Calculated properties

| Crystal | Symmetry | Functional | Result |
|---|---|---|---|
| BaRu4Sn6 | I-42m | r²SCAN+rVV10 | E_form -0.3 eV/atom |
| TaMo3Ga2C2 | P3m1 | r2SCAN | fraction of the positive contribution to thermal expansion canceled by modes with negative Grüneisen parameters at room temperature (r2SCAN) 0.00 %; fully quasi-harmonic mean linear thermal expansivity at room temperature computed with r2SCAN 8.0 ppm/K |